Calculated properties

[r2SCAN+rVV10] P21/m TaSe3(10-1) on Pnma IrSi(010): W_sep = 1.04 J m⁻², smallest cross-interface atomic separation = 2.27 angstrom, contact potential difference (CPD) = 0.28 eV
[r2SCAN+rVV10] W (110)/rock salt-structured SrO (001) interface (remark: this method failed a lab check: a work of adhesion's change between two substrates): W_sep = 1.25 J m⁻², work of adhesion Wad (at most 2γ_metal) = 1.25 J m⁻², wetting angle = 133 degrees
[r2SCAN+rVV10] HfO₂ (110) (Fm-3m) with a GaAs (110) (F-43m) overlayer: W_sep = 0.77 J m⁻², smallest cross-interface atomic separation = 1.85 angstrom, interface dipole (ID) = 1.80 eV
[r2SCAN+rVV10] P4/mmm NbIr(101) on P-3m1 HfSe2(0001) (remark: this method failed a lab check: work of separation): W_sep = 1.22 J m⁻²
[r2SCAN+rVV10] HfS₂ (0001) (P-3m1) with a MgCu₂ (111) (Fd-3m) overlayer (remark: this method failed a lab check: work of separation): W_sep = 1.01 J m⁻²
[r2SCAN+rVV10] SrGeTeO₆ (0001) (P312) with a Ti₃Al (0001) (P6₃/mmc) overlayer (remark: this method failed a lab check: work of separation): W_sep = 0.39 J m⁻²
[r2SCAN+rVV10] TiO₂ (110) (P4₂/mnm) with a Bi₂O₂Se (101) (I4/mmm) overlayer: W_sep = 0.38 J m⁻², smallest cross-interface atomic separation = 2.68 angstrom, interface dipole (ID) = -0.66 eV
[r2SCAN+rVV10] V₂B₃ (111) (Cmcm) with a NbGe₂ (10-11) (P6₂22) overlayer: W_sep = 2.83 J m⁻², smallest cross-interface atomic separation = 2.22 angstrom, contact potential difference (CPD) = -0.32 eV
[r2SCAN+rVV10] AlAs (110) (F-43m) with a HfTe₂ (0001) (P-3m1) overlayer (remark: this method failed a lab check: work of separation): W_sep = 0.22 J m⁻²
[r2SCAN+rVV10] Cu₂O (110) (Pn-3m) with a ScAlN₂ (010) (Pmc2₁) [wurtzite (10-10)] overlayer: W_sep = 2.20 J m⁻², smallest cross-interface atomic separation = 1.78 angstrom, interface dipole (ID) = -1.07 eV
[r2SCAN+rVV10] ZnGa₂Te₄ (100) (I-4) with a CuCrO₂ (1-102) (R-3m) overlayer: W_sep = 0.31 J m⁻², smallest cross-interface atomic separation = 2.88 angstrom, interface dipole (ID) = 0.15 eV
[r2SCAN+rVV10] Mg₂Sn (111) (Fm-3m) with a GaAsO₄ (0001) (P3₁21) overlayer: W_sep = 2.24 J m⁻², smallest cross-interface atomic separation = 1.89 angstrom
[r2SCAN+rVV10] BAs (110) (F-43m) with a ZnSiN₂ (010) (Pna2₁) overlayer: W_sep = 1.87 J m⁻², smallest cross-interface atomic separation = 1.46 angstrom, interface dipole (ID) = -0.66 eV
[r2SCAN+rVV10] P4/mmm CoPt(100) on P213 RuSi(110) (remark: this method failed a lab check: work of separation): W_sep = 4.30 J m⁻²
[r2SCAN+rVV10] Y₃GaO₆ (110) (Cmc2₁) with a Pd (111) (Fm-3m) overlayer (remark: this method failed a lab check: work of separation): W_sep = 1.18 J m⁻²
[r2SCAN+rVV10] Cmcm InPO4(001) on R-3c InF3(10-14): W_sep = 1.79 J m⁻², smallest cross-interface atomic separation = 2.03 angstrom, interface dipole (ID) = -0.84 eV